First-principles data

With PBE, we obtain for cubic ordered Sn0.75Ge0.25Te (space group Pm-3m) a theoretical density of 6.180 g/cm3, an average distance from each atom to its closest neighbor of 3.160 Å, a unit-cell edge length a of 6.319 Å and a ⟨d⟩ from the Ge site to its 6 NNs of 3.160 Å. Calculations on tetragonal Bi1 K1 O6 Sn2 (space group P4/mmm) with r2SCAN yield a theoretical density of 7.248 g/cm3, an average distance from each atom to its closest neighbor of 2.181 Å, a unit-cell edge length a of 4.056 Å, a c of 8.098 Å and a ⟨d⟩ from the Sn site to its 6 NNs of 2.039 Å. Calculations on rhombohedral C3 Fe17 Sc2 (space group R-3m) with PBEsol yield a theoretical density of 7.323 g/cm3, an average distance from each atom to its closest neighbor of 2.015 Å, a unit-cell edge length a of 8.294 Å, a c of 12.28 Å and a ⟨d⟩ from the Sc site to its 3 NNs of 2.395 Å. Calculations on Sb (space group Im-3m) with r2SCAN yield a theoretical density of 7.543 g/cm3, an average distance from each atom to its closest neighbor of 3.266 Å, a unit-cell edge length a of 3.771 Å and a ⟨d⟩ from the Sb site to its 14 NNs of 3.482 Å. Experimentally, Sb (grey, R-3m) has a density of 6.69 g/cm³.